DFT results

Zr5BSn3 (space group P6_3/mcm) | r2SCAN meta-GGA | cell volume per atom 20.5 Å3/atom